Calculated properties

r²SCAN predicts that galena (PbS) (space group Fm-3m) (+1% biaxial strain in the (001) plane) has a computed lowest direct bandgap of 0.759 eV. Measurements on unstrained PbS (rocksalt, Fm-3m) find a smallest direct gap of 0.41 eV (300 K, direct).
r²SCAN+SOC predicts that Ta2WN3 (space group P-62m) has a c-axis resistivity–mean free path product of 8.659 10⁻¹⁶ Ω m².